Computed values

* AlGaS3 [R3c], neutral S-on-Al antisite (S(Al)), 40-atom supercell: DFT-LDA net spin moment of the cell 1 μB, largest spin moment on one atom 0.329 μB